{"formula": "wurtzite AlN", "sg": "P63mc", "case": "Li on Al's site, charge -1, spin 1/2, about C3v symmetry, nucleus: N with 4 Al at 1.89 to 1.91 Å, 2.88 Å from the atom with the most spin, mean of 3 alike", "xc": "DD-PBE0 on HSE06 geometries", "¹⁴N isotropic hyperfine coupling constant [MHz]": 3.57, "nitrogen-14 anisotropic hyperfine parameter (A∥ − a)/2 [MHz]": 2.39, "¹⁴N quadrupole coupling constant e²qQ/h [MHz]": 0.19, "Voronoi atomic spin population ρ [electrons]": 0.041}